Calculated properties

With r2SCAN molecular dynamics, we obtain for the recoil ejection of H from the surface of initially clean Cu(111) with 4.6 H atoms added per nm² (PKA: outermost H with 3 H–Cu bonds to the surface, E_PKA = 2.782 eV, direction: outward normal, cell: 0.66 nm², temperature: 0 K, one trajectory) a hydrogen height increase Δh at 2.41 fs of 0.54 angstrom, a hydrogen height increase Δh at 5.31 fs of 1.06 angstrom, a hydrogen height increase Δh at 9.61 fs of 1.58 angstrom and a hydrogen height increase Δh at 15.12 fs of 2.01 angstrom. Calculations on the recoil ejection of H from the surface of Si(100)-(2×1), with one OH and one H on each dimer, and every OH on the same side of the row (individual trajectory of hydrogen recoiling perpendicularly outward from the very top of the slab, initial kinetic energy 5.482 eV, 1 H–O bond to the surface, 0 K, 1.18 nm² cell) with r2SCAN molecular dynamics yield a hydrogen height increase Δh at 1.75 fs of 0.53 angstrom, a hydrogen height increase Δh at 4.09 fs of 1.02 angstrom, a hydrogen height increase Δh at 8.78 fs of 1.53 angstrom, a hydrogen height increase Δh at 16.12 fs of 2.02 angstrom and a hydrogen height increase Δh at 24.48 fs of 2.53 angstrom.